monoclinic SrAg₂IrF₈ (P2/m, No. 10) by DFT (LDA) -> electronic density of states near the Fermi level (within about 0.4 eV) 0.542 states/eV per atom